Calculated properties

With RPBE//r²SCAN+rVV10, we obtain for the ligand transfer F* + AlH(CH3)2 → H* + AlF(CH3)2, which hands H to a top Li atom (originally bonded to 5 F) on (100) facet of LiF (A = 1.18 nm² per surface cell) (remark: not checked against measurements; the ligand ends on another atom) an overall reaction energy, separated reactants to separated products of 0.59 eV.
With optB88-vdW//rev-vdW-DF2, we obtain for the reaction CH3CH(CH3)O* → CH3C(CH3)O* + H* on Si/Ti-terminated C54-TiSi2(131) (axes a < b < c) (remark: not checked against measurements) a surface reaction energy ΔE, each adsorbate in its own cell of 0.48 eV.
With RPBE//rev-vdW-DF2, we obtain for the surface reaction HCOOH_ads → COOH_ads + H_ads on Ru(0001) with 5.9 × 10¹⁴ cm⁻² of preadsorbed O (lateral cell area: 1.02 nm²) (remark: not checked against measurements) a surface reaction energy ΔE, each adsorbate in its own cell of 0.20 eV.
With HSE06-D3(BJ)//r²SCAN+rVV10, we obtain for the etch step (*Ge)(*GeF)(*Si)SiF → the surface without it + SiF2(g) (SiF2 leaving, with its neighbour's F; once the site has reacted with 1 F2) on clean, dimer-reconstructed Si0.5Ge0.5(100) with buckled dimers in a p(2×2) cell (1.22 nm² slab model) (remark: r2SCAN+rVV10 missed its lab check on desorption; for the first to leave a perfect terrace; one random arrangement of the alloy) a ΔE_rxn (to separated products) of 3.39 eV and a desorption energy E_des of the volatile product of 0.70 eV.